{"formula": "BaAg2GeSSe3", "sg": "Cm", "case": "-1.5% uniaxial strain along [100]", "xc": "GGA-PBEsol", "density of states within about 0.2 eV of the Fermi level [states/eV per atom]": 0.013, "energy relative to the unstrained cell [meV/atom]": 0.501, "uniaxial stress, positive in tension [GPa]": -0.391}
{"formula": "Sc2Te", "sg": "P-3m1, No. 164", "xc": "rev-vdW-DF2", "density of states within about 0.2 eV of the Fermi level [states/eV per atom]": 1.100}
{"formula": "NbMo2Se4Te2", "sg": "P-6m2, No. 187", "xc": "r2SCAN+D3(BJ)", "remark": "doubtful", "density of states within about 0.2 eV of the Fermi level [states/eV per atom]": 0.252}
{"formula": "β′-TaRu", "case": "(100) in-plane biaxial strain of +0.5%", "xc": "r²SCAN", "density of states within about 0.2 eV of the Fermi level [states/eV per atom]": 0.932, "mean Fermi velocity [10⁵ m/s]": 5.081, "energy relative to the unstrained cell [meV/atom]": 0.950, "mean in-plane stress, positive in tension [GPa]": 2.092}
{"formula": "La6GePb2", "sg": "Amm2, No. 38", "xc": "GGA-PBEsol", "density of states within about 0.2 eV of the Fermi level [states/eV per atom]": 0.922}
{"formula": "Rh3Ni7", "sg": "C2/m, No. 12", "case": "(100) in-plane biaxial strain of -1%", "xc": "GGA-PBEsol", "density of states within about 0.2 eV of the Fermi level [states/eV per atom]": 1.706, "spin polarisation near the Fermi level [%]": -32.40, "largest spin moment on one atom [μB]": 0.614, "energy relative to the unstrained cell [meV/atom]": 3.388, "mean in-plane stress, positive in tension [GPa]": -4.472}
{"formula": "NbWCo8", "sg": "P4/m, No. 83", "xc": "GGA-PBEsol", "density of states within about 0.2 eV of the Fermi level [states/eV per atom]": 1.329, "spin polarisation near the Fermi level [%]": -23.95, "largest spin moment on one atom [μB]": 0.971}
{"formula": "Zr5Ni2Au", "sg": "P-4m2, No. 115", "xc": "GAM", "density of states within about 0.2 eV of the Fermi level [states/eV per atom]": 0.997}
{"formula": "ScP", "sg": "Pm-3m", "xc": "GGA-PBEsol", "density of states within about 0.2 eV of the Fermi level [states/eV per atom]": 0.677}
{"formula": "kotulskite (PdTe)", "sg": "P63/mmc", "case": "+2.25% shear strain between [1-100] and [0001]", "xc": "v2-sregTM", "density of states within about 0.2 eV of the Fermi level [states/eV per atom]": 0.494, "mean Fermi velocity [10⁵ m/s]": 5.690}
{"formula": "HfTiW2C3", "sg": "Cm, No. 8", "xc": "LDA", "density of states within about 0.2 eV of the Fermi level [states/eV per atom]": 0.374}
{"formula": "Ca2Ni2GaSn3", "sg": "Cm, No. 8", "case": "at 0.5 GPa", "xc": "vdW-DF-cx", "density of states within about 0.2 eV of the Fermi level [states/eV per atom]": 0.377}